Simulation summary

Calculations on ordered InP<sub>0.125</sub>As<sub>0.875</sub> (R3m) with PBEsol yield a bulk elastic modulus of 57 GPa.
Calculations on Co<sub>5</sub>NiCu<sub>4</sub> (P3m1) with PET-OMat-S (machine-learned potential) yield a bulk elastic modulus of 167 GPa.
With MACE-MPA-0 (machine-learned potential), we obtain for Ba<sub>2</sub>La<sub>2</sub>Si<sub>3</sub>Ge (Cm) a bulk elastic modulus of 39 GPa.
Calculations on ordered Hf<sub>0.25</sub>Zr<sub>0.75</sub>O<sub>2</sub> (Pm) with MACE-MPA-0 (machine-learned potential) yield a bulk elastic modulus of 210 GPa.
With PET-OMat-S (machine-learned potential), we obtain for V<sub>2</sub>Fe (P-3m1) a bulk elastic modulus of 197 GPa.
With MACE-MPA-0 (machine-learned potential), we obtain for BiSb<sub>5</sub>Te<sub>8</sub> (Immm) a bulk elastic modulus of 31 GPa.
Calculations on HfTaNiSi<sub>2</sub> (C2/m) with PBEsol yield a bulk elastic modulus of 202 GPa.
With PBEsol, we obtain for La<sub>2</sub>LuScO<sub>6</sub> (P-6m2) a bulk elastic modulus of 143 GPa.
Calculations on Cs<sub>2</sub>NiBrCl<sub>5</sub> (I4mm) with LDA yield a bulk elastic modulus of 19 GPa.
Calculations on TiV4Mo (Cmmm) with PET-OMat-S (machine-learned potential) yield a bulk elastic modulus of 162 GPa.
Calculations on Sc<sub>2</sub>AsS (R-3m) with PBEsol yield a bulk elastic modulus of 99 GPa.
Calculations on Nb<sub>4</sub>V<sub>2</sub>Mo<sub>3</sub> (P-3m1) with PET-OMat-S (machine-learned potential) yield a bulk elastic modulus of 193 GPa.